DFT results

Task: estimate the DFT-LDA result for the (100) surface of TaNbN2 [Imm2] (7.3 Å film).
Answer: mean distance to the nearest neighbour 2.116 Å, distance between the film's outermost nuclei 5.688 Å and shortest distance between two atoms 2.024 Å

Task: estimate the DFT (PBEsol) result for the (100) facet of tetragonal Sr2HfTiO6 [I4/m, No. 87] (film 5.6 angstroms in thickness).
Answer: mean distance to the nearest neighbour 2.008 Å, distance between the film's outermost nuclei 4.759 Å and shortest distance between two atoms 1.766 Å